First-principles data

compound	symmetry	functional	result	observed
Li6Rh2Sr	P6/mmm	DFT (r2SCAN)	theoretical density 3.51 g/cm³; atomization energy per atom 2.50 eV atom⁻¹; total DOS at the Fermi energy 0.273 per eV per atom	-
Cd5La3Pt	P-62m	DFT-PBEsol	theoretical density 8.67 g/cm³; total DOS at the Fermi energy 0.88 per eV per atom	-
BRbS8	C2	r2SCAN+rVV10	theoretical density 2.39 g/cm³; energy above the lowest-energy combination of other phases 45 meV per atom; atomization energy per atom 3.56 eV atom⁻¹	-
CoAs	P63/mmc	DFT (r2SCAN)	theoretical density 8.27 g/cm³; energy above the lowest-energy combination of other phases 45 meV per atom; atomization energy per atom 3.96 eV atom⁻¹; total DOS at the Fermi energy 0.57 per eV per atom	CoAs (orthorhombic, Pnma): density = 8.22 g/cm³ (298 K)